Formula	Symmetry	Method	Result	expt.
ZrTi₂N	Cmmm, No. 65	r²SCAN	electrical resistivity along the a axis at 300 K 32 μΩ·cm; electrical resistivity along the b axis at 300 K 18 μΩ·cm; ρ (I ∥ c) at 300 K 16 μΩ·cm	-
Sc4PdPt2Zn	R-3m	PBEsol + SOC	electrical resistivity along the a axis at 300 K 39 μΩ·cm; ρ (I ∥ c) at 300 K 47 μΩ·cm	-
GdGa	Cmcm, No. 63	PBEsol	electrical resistivity along the a axis at 300 K 79 μΩ·cm; electrical resistivity along the b axis at 300 K 98 μΩ·cm; ρ (I ∥ c) at 300 K 56 μΩ·cm	-
ThRhGa	P-62m	r²SCAN	electrical resistivity along the a axis at 300 K 60 μΩ·cm; ρ (I ∥ c) at 300 K 36 μΩ·cm	-
ErNiP	P6₃/mmc, No. 194	r²SCAN	electrical resistivity along the a axis at 300 K 25 μΩ·cm; ρ (I ∥ c) at 300 K 36 μΩ·cm	-
Nb₅Sb₄	I4/m, No. 87	PBEsol + SOC	electrical resistivity along the a axis at 300 K 56 μΩ·cm; ρ (I ∥ c) at 300 K 37 μΩ·cm	-
Zr₅C₃N₂	R3̄m, No. 166	r²SCAN	electrical resistivity along the a axis at 300 K 12 μΩ·cm; ρ (I ∥ c) at 300 K 19 μΩ·cm	-
BaIr₂In₉	P6/mmm, No. 191	PBEsol + SOC	electrical resistivity along the a axis at 300 K 53 μΩ·cm; ρ (I ∥ c) at 300 K 28 μΩ·cm	-
EuOs2P2	I4/mmm	PBEsol	electrical resistivity along the a axis at 300 K 24 μΩ·cm; ρ (I ∥ c) at 300 K 10 μΩ·cm	-
Hf₂Pd	I4/mmm, No. 139	PBEsol + SOC	electrical resistivity along the a axis at 300 K 16 μΩ·cm; ρ (I ∥ c) at 300 K 18 μΩ·cm	-
dyscrasite (Ag₃Sb)	Pmm2, No. 25	PBEsol + SOC	electrical resistivity along the a axis at 300 K 18 μΩ·cm; electrical resistivity along the b axis at 300 K 15 μΩ·cm; ρ (I ∥ c) at 300 K 25 μΩ·cm	Ag3Sb (phase not stated): resistivity 108 μΩ cm
Ti5GaAl4	P4/mmm	r²SCAN	electrical resistivity along the a axis at 300 K 14 μΩ·cm; ρ (I ∥ c) at 300 K 33 μΩ·cm	-
CsRu₂As₂	I4/mmm, No. 139	r²SCAN	electrical resistivity along the a axis at 300 K 23 μΩ·cm; ρ (I ∥ c) at 300 K 210 μΩ·cm	-
Sr3Al2Si2	Immm	r²SCAN	electrical resistivity along the a axis at 300 K 32 μΩ·cm; electrical resistivity along the b axis at 300 K 49 μΩ·cm; ρ (I ∥ c) at 300 K 540 μΩ·cm	-
KRh₂As₂	I4/mmm, No. 139	r²SCAN	electrical resistivity along the a axis at 300 K 17 μΩ·cm; ρ (I ∥ c) at 300 K 140 μΩ·cm	-
Ca₃Pd₂	R3̄, No. 148	r²SCAN	electrical resistivity along the a axis at 300 K 24 μΩ·cm; ρ (I ∥ c) at 300 K 15 μΩ·cm	-